amorphous SiO₂ with 4.1 OH/nm², reaction O-H* + Ru(EtCp)2 → O-Ru(EtCp)* + EtCpH (Ru(EtCp)2 = bis(ethylcyclopentadienyl)ruthenium) at a full inhibitor layer of (tert-butyl)(dimethylamino)dimethylsilane (bound by SiMe2(tBu)(NMe2) + H* → SiC6H15* + C2H7N; 2.1 per nm²), less one molecule per cell,, 1.45 nm² supercell, gas pressure 10 Pa; transition-state theory on optB88-vdW//r²SCAN+rVV10 (remark: not checked against measurements; one patch of a glass that a learned potential made; the slab has a lower form; with estimated vibrations); Arrhenius activation energy for product desorption into the gas phase at 250 °C 1.06 eV; log10[k_des(product) (s⁻¹)] at 250 °C 10.3
amorphous HfO₂ with 6.7 OH/nm², reaction O-H* + HfCpCl3 → O-Hf(C5H5)Cl2* + HCl (HfCpCl3 = trichloro(cyclopentadienyl)hafnium) at a full inhibitor layer of acetic acid (bound by AcOH + OH* → C2H3O2* + H2O; 6.7 per nm²), less one molecule per cell,, 1.19 nm² supercell, gas pressure 10 Pa; transition-state theory on rev-vdW-DF2//r²SCAN+rVV10 (remark: not checked against measurements; a surface atom is drawn up, over an unknown barrier; from a constrained structure, not a true saddle; one patch of a glass that a learned potential made; with estimated vibrations); base-10 logarithm of the unimolecular rate constant from the adsorbed state in s⁻¹ at 250 °C -11.1
pristine TiN(100), reaction C4H10N* → C4H9N + H* at a full inhibitor layer of butylamine (bound by BuNH2 → C4H10N* + ½ H2; 5.6 per nm²), supercell area of 1.78 nm²; rev-vdW-DF2//r²SCAN+rVV10 (remark: r2SCAN+rVV10 missed its lab check on layers' densities and losses); reaction barrier 1.07 eV; reaction energy to the adsorbed products 1.04 eV; reaction energy after desorption of the gaseous product 2.20 eV; ΔE_des (gaseous product) 1.17 eV
Cu₂O(100) surface with 5.6 bridging OH per nm² (a model of copper's native oxide), on which O-H* + MoOF₄ has given O-MoOF₃* + HF, carrying that product, H2 adsorbed, 1.43 nm² supercell, gas pressure 10 Pa; transition-state theory on rev-vdW-DF2//r²SCAN+rVV10 (remark: not checked against measurements; the precursor's own reaction is doubtful); log10 of the equilibrium fractional coverage by the intact molecule at 250 °C, ignoring reactions -7.6
bare Cu(111), (benzene)(1,3-cyclohexadiene)ruthenium adsorbed on a full inhibitor layer of butanethiol (bound by BuSH → C4H9S* + ½ H2; 6.1 per nm²), less one molecule per cell,, 1.48 nm² cell; r²SCAN+rVV10 (remark: not checked against measurements); adsorption energy for molecular (undissociated) adsorption, negative if favorable -0.61 eV
bare ruthenium(101̄0), bis(ethylcyclopentadienyl)ruthenium adsorbed on a full inhibitor layer of (dimethylamino)trimethylsilane (bound by SiMe3(NMe2) → SiC5H14N* + ½ H2; 2.2 per nm²), supercell area of 0.92 nm²; optB88-vdW//r²SCAN+rVV10 (remark: not checked against measurements; its electronic state is in doubt; r2SCAN+rVV10's magnetism here may be an artefact); adsorption energy for molecular (undissociated) adsorption, negative if favorable -1.34 eV
OH-terminated a-WO₃ (4.1 OH/nm²) as a model for tungsten native oxide, tricarbonyl(trimethylenemethane)ruthenium adsorbed on a full inhibitor layer of 3-hexyne (bound by hexyne + H* → C6H11*; 2.7 per nm²), supercell area of 1.46 nm²; r²SCAN+rVV10 (remark: one patch of a glass that a learned potential made); shortest H···H distance between the molecule and an inhibitor 2.17 angstrom; Ru height of the precursor above the pristine layer's top heavy atom 0.6 angstrom; Q_Bader(adsorbate) -0.01 e
β-Si₃N₄(0001) surface terminated with 6.0 Si-H and 6.0 NH groups per nm², reaction Si-H* + Ru(EtCp)2 → Si-Ru(EtCp)* + EtCpH (Ru(EtCp)2 = bis(ethylcyclopentadienyl)ruthenium), 1.50 nm² supercell, gas pressure 10 Pa; transition-state theory on HSE06-D3(BJ)//r²SCAN+rVV10 (remark: r2SCAN+rVV10 missed its lab check on sticking probabilities); k_B T² d ln k/dT for the reaction from the adsorbed state at 250 °C 2.81 eV; base-10 logarithm of the unimolecular rate constant from the adsorbed state in s⁻¹ at 250 °C -14.5; log10(k_rev/s⁻¹) at 250 °C 7.4; log10 of the fraction of impinging molecules that react at 250 °C -23.9
Si(100)-(2×1), with one H on each dimer atom, carrying the product of Si-H* + Ru(EtCp)(dmpd) → Si-Ru(EtCp)* + Hdmpd, reaction Ru(EtCp)* + H2 → RuH* + EtCpH, 1.18 nm² supercell, gas pressure 10 Pa; transition-state theory on optB88-vdW//r²SCAN+rVV10 (remark: not checked against measurements; the reference surface relaxed to a lower form; the saddle may be that of another motion); k_B T² d ln k/dT for the reaction from the adsorbed state at 250 °C 0.46 eV; base-10 logarithm of the unimolecular rate constant from the adsorbed state in s⁻¹ at 250 °C 6.7; log10 of forward reaction events per site per second at 250 °C, disregarding the reverse reaction 2.1
bare tungsten(110), reaction SiH(NMe2)3 → SiH(NMe2)2* + NMe2* (SiH(NMe2)3 = tris(dimethylamino)silane) at a full inhibitor layer of butanethiol (bound by BuSH → C4H9S* + ½ H2; 6.1 per nm²), 1.48 nm² supercell, gas pressure 10 Pa; transition-state theory on rev-vdW-DF2//r²SCAN+rVV10 (remark: not checked against measurements; from a constrained structure, not a true saddle; with estimated vibrations); base-10 logarithm of the unimolecular rate constant from the adsorbed state in s⁻¹ at 250 °C -82.6
amorphous Al₂O₃ surface with 7.2 F atoms per nm², reaction Ru(dmbd)(CO)3 → Ru(dmbd)(CO)2* + CO (Ru(dmbd)(CO)3 = tricarbonyl(2,3-dimethylbutadiene)ruthenium), supercell area of 1.11 nm²; r²SCAN+rVV10 (remark: one patch of a glass that a learned potential made; the slab has a lower form); d_TS(Ru–F) of the bond formed in the reaction 2.53 angstrom; Ru–C separation at the saddle point for the bond that breaks 2.88 angstrom; lower bound on the magnitude of the imaginary vibrational frequency at the transition state 65 cm-1; ZPE correction to the transition-state energy, relative to the separated reactants -0.02 eV
bare cubic TaN(100), distorted, reaction pyridine → C5H4N* + H* (by C-H scission, on the surface's metal atoms), supercell area of 1.54 nm²; r²SCAN+rVV10 (remark: a structure isn't fully relaxed; the ideal slab's distortion is peculiar to this cell); QTAIM charge of the reacting Ta atom at the transition state 2.02 e; QTAIM charge of the reacting C atom at the transition state 0.17 e; QTAIM charge of the reacting H atom at the transition state -0.19 e
amorphous TiO₂ (4.1 OH per nm²) after chemisorption of Mo(PhEt)2 as O-Mo(PhEt)(PhEt·H)* at O-H* sites, with no ligand released, reaction Mo(PhEt)(PhEt·H)* + H2 → MoH(PhEt)(PhEt·H)* + H* (with that H on an atom that held the fragment), supercell area of 1.46 nm²; optB88-vdW//r²SCAN+rVV10 (remark: not checked against measurements; a lower path may exist; one patch of a glass that a learned potential made; the precursor's own reaction is doubtful); activation energy from the adsorbed state 1.33 eV; ΔE_TS (vs. separated reactants) 1.21 eV
OH-terminated 4H-SiC(0001) (one OH per surface Si atom), reaction O-H* + RuCp2 → O-Ru(C5H5)* + CpH (RuCp2 = bis(cyclopentadienyl)ruthenium), supercell area of 0.98 nm²; rev-vdW-DF2//r²SCAN+rVV10 (remark: r2SCAN+rVV10 missed its lab check on barriers; a lower path may exist; on the hexagonally stacked one of this polytype's two terraces); activation energy from the adsorbed state 2.91 eV; ΔE_TS (vs. separated reactants) 2.45 eV
amorphous MoO3 with 4.1 OH per nm² (a model of molybdenum's native oxide), carrying the product of O-H* + Ru(dmpd)2 → O-Ru(dmpd)* + Hdmpd, reaction Ru(dmpd)* + H2 → RuH(dmpd)* + H* (with that H on an atom that held the fragment), 1.46 nm² cell; HSE06-D3(BJ)//r²SCAN+rVV10 (remark: not checked against measurements; one patch of a glass that a learned potential made; the precursor's own reaction is doubtful); E(adsorbed products) − E(separated reactants) -0.97 eV
(0001) surface of wurtzite CoO bearing 5.7 bridging OH groups per square nanometre, representing cobalt native oxide, reaction MoO2Cl2 → MoO2Cl* + Cl* at a full inhibitor layer of aniline (bound by aniline + OH* → C6H6N* + H2O; 3.6 per nm²), supercell area of 1.40 nm²; rev-vdW-DF2//r²SCAN+rVV10 (remark: not checked against measurements; a higher saddle may lie on the way; from a constrained structure, not a true saddle; this method nearly closes the oxide's gap); ΔE_TS (vs. separated reactants) -1.67 eV; activation energy from the adsorbed state 0.20 eV; ΔE_TS, inhibited minus uninhibited surface, each at its best site 0.40 eV